Calculations on a Si dangling bond bonded to two O atoms and one Si atom near the interface between SiO₂ and Si(111) (1.4 Å into the amorphous SiO2 from interface 1, total charge -1, reaction: Si-H + H in a bond of the channel → bare Si + H2) with HISS (remark: one path at one site in one model; the bonds that change differ from those named; a lower spin state wasn't relaxed; the same calculation in HSE06 missed its lab check) yield a forward energy barrier of 1.94 eV, an energy of the transition state relative to the final state of 0.41 eV and a reaction energy of 1.54 eV.
Calculations on a surface Al atom (bonded to 4 O, and to O of the adsorbate; 1.8 Å below the adsorbate-free surface's top heavy atom) beside intact adsorbed Hf(OiPr)4 on a-Al₂O₃ with OH coverage of 7.2 nm⁻² (0.45 nm⁻² coverage) with HSE06 ΔSCF on r²SCAN+rVV10 geometries (remark: its lab check passed, but had no case like this; one small patch, and a learned potential made the glass; the surface is metastable, as it has a lower form; its calibration, in a metal, may not carry over) yield an Al 2p3/2 binding energy (referenced to the vacuum level of the adsorbate-free surface, calibrated to one measured line) of 79.47 eV.
Calculations on Cr migration by the vacancy mechanism in NiAl (Pm-3m) (on Al's site, paired with a vacancy of Al) with PBEsol on r²SCAN geometries (remark: the same calculation in r2SCAN missed its lab check) yield an activation energy for diffusion with a frozen-in vacancy concentration of 2.35 eV.
With HSE06, we obtain for a La_Zr-Hᵢ pair in HfZrO₄ (Pc) (polar orthorhombic phase, Hf and Zr in alternate (001) planes, charge +1, spin 1/2, about C1 symmetry, nucleus: La with 8 O at 2.30 to 2.91 Å and 1 H at 2.92 Å, part of the defect, 2.31 Å from the atom with the most spin) (remark: a lower, rearranged state exists) a local spin population from Voronoi analysis of 0.032 electrons, a s-orbital spin population in the atom's PAW sphere of 0.004 electrons, an integrated p spin density inside the atomic PAW sphere of 0.019 electrons, a d contribution to the site's PAW-sphere spin magnetisation of 0.007 electrons and a f component of the site's PAW-sphere spin magnetisation of 0.005 electrons.
With LAK ΔSCF on r²SCAN geometries, we obtain for an O atom (neighbours Ga at 1.86 Å (which has 5 O), Zn at 1.97 Å (4 O), Zn at 1.99 Å (4 O), Zn at 2.28 Å (3 O); 2.77 Å from the defect) at interstitial H (charge -1; as H on metal; nearest metals Zn at 1.6 Å, Ga at 2.9 Å, Zn at 3.0 Å, Zn at 3.2 Å and Ga at 3.4 Å) in a-GaZnO (Ga:Zn = 1:2) (remark: not checked against measurements; a learned potential made the glass; usually not the lowest form at this charge; without the cell's charged background, about 0.2 eV higher per unit of positive charge) a core-electron binding energy shift ΔCEBE of O 1s from the O mean in the defect-free film of -0.23 eV.
With r²SCAN+rVV10//rev-vdW-DF2, we obtain for atomic H on Cp-precovered Ir(211) (1.6 Cp/nm²) (surface cell area 1.82 nm²) (remark: the same calculation in rev-vdW-DF2 missed its lab check on clean surfaces; the clean surface's cell may differ in width) an adsorption energy relative to that on the clean surface (positive = destabilized) of 0.02 eV.
With RPBE//rev-vdW-DF2, we obtain for an adlayer of Cp on Al-terminated D023-ZrAl3(110) (surface cell area 1.47 nm²) (remark: not checked against measurements) an adlayer formation energy per adsorbate at 0.7/nm², with gaseous CH₄ and H₂ as reference states of 6.12 eV, an adlayer formation energy per adsorbate at 1.4/nm², with gaseous CH₄ and H₂ as reference states of 6.17 eV, an adlayer formation energy per adsorbate at 2.0/nm², with gaseous CH₄ and H₂ as reference states of 6.25 eV, an adlayer formation energy per adsorbate at 2.7/nm², with gaseous CH₄ and H₂ as reference states of 6.41 eV, an adlayer formation energy per adsorbate at 3.4/nm², with gaseous CH₄ and H₂ as reference states of 6.64 eV and an adlayer formation energy per adsorbate at 4.1/nm², with gaseous CH₄ and H₂ as reference states of 6.83 eV.
With HSE06 on r²SCAN geometries, we obtain for a hydroxyl's H at interstitial H (charge -1; with two electrons trapped on metals) in a-GaZnO (Ga:Zn = 1:1) (remark: such values missed their lab check, which had only other elements; a learned potential made the glass; some sites may ionize in a larger cell; most sites include a lasting rearrangement of the glass) a magnitude of the ²H quadrupole coupling constant C_Q (e²qQ/h), mean of 6 sites whose O bonds to 2 Zn of 0.265 MHz and a magnitude of the ²H quadrupole coupling constant C_Q (e²qQ/h), mean of 6 sites whose O bonds to 3 Zn of 0.207 MHz.